crystal, system, theory, remark, result
hydroxylated α-cristobalite SiO₂(101) with 4.9 single silanols per nm², "reaction O-SiMe3* + O3 → O-SiMe2(OOOMe)* (oxidant's insertion; following O-H* + SiMe3(NMe2) → O-SiMe3* + HNMe2; the grafted Si is bonded to one O of the surface), slab model with a 1.63 nm² lateral cell", transition-state theory on HSE06-D3(BJ)//r2SCAN+rVV10, not checked against measurements; one determinant describes ozone poorly, "log10 of the reaction rate per free site in s⁻¹ from the gas at 1 Torr and 100 °C -13.4; log10 of the reaction rate per free site in s⁻¹ from the gas at 1 Torr and 200 °C -10.3; log10 of the reaction rate per free site in s⁻¹ from the gas at 1 Torr and 300 °C -8.2; log10 of the reaction rate per free site in s⁻¹ from the gas at 1 Torr and 400 °C -6.8; log10[k(100 °C)/s⁻¹], starting from the adsorbed state -6.0; log10[k(200 °C)/s⁻¹], starting from the adsorbed state -2.4"
Si(100)-(2×1) surface with every surface dimer terminated by one H per atom, "etch step (*Si)2(*SiH)SiH + MeOH(g) → (*Si)2(*SiH)Si(OCH3) + H2(g) (MeOH replacing H), periodic surface cell, 1.18 nm² in area", transition-state theory on ωB97M-V//r2SCAN+rVV10, r2SCAN+rVV10 missed its lab check on barriers, log10 of the reaction rate per free site (s⁻¹) from the gas at 1 Torr and 25 °C -19.7; log10 of the reaction rate per free site (s⁻¹) from the gas at 1 Torr and 250 °C -10.6; log10 of the reaction rate per free site (s⁻¹) from the gas at 1 Torr and 600 °C -5.6; log10 of the kinetic constant in s⁻¹ for the adsorbed molecule passing over the barrier at 25 °C -14.4; log10 of the kinetic constant in s⁻¹ for the adsorbed molecule passing over the barrier at 250 °C -3.3; log10 of the kinetic constant in s⁻¹ for the adsorbed molecule passing over the barrier at 600 °C 2.6
hydrogen-passivated Si₀.₅Ge₀.₅(100)-2×1 surface with a single H bonded to every dimer atom, "etch step (*GeH)(*Si)2SiF + HF(g) → (*Si)2SiF2 + *GeH2 (HF breaking the Si-Ge dimer bond), target Si bound before the step to F at 1.62 Å, Ge at 2.46 Å and two Si neighbours at 2.35 and 2.36 Å, 2.46 Å bond severed, in-plane cell area 1.22 nm²", transition-state theory on HSE06-D3(BJ)//r2SCAN+rVV10, r2SCAN+rVV10 missed its lab check on barriers; one random arrangement of the alloy, log10 of the reaction rate per free site in s⁻¹ from the gas phase at 1 Torr and 25 °C -15.5; log10 of the reaction rate per free site in s⁻¹ from the gas phase at 1 Torr and 250 °C -7.5; log10 of the reaction rate per free site in s⁻¹ from the gas phase at 1 Torr and 600 °C -3.1; log base 10 of the per-second reaction rate constant of the adsorbed species at 25 °C -11.0; log base 10 of the per-second reaction rate constant of the adsorbed species at 250 °C -0.8; log base 10 of the per-second reaction rate constant of the adsorbed species at 600 °C 4.6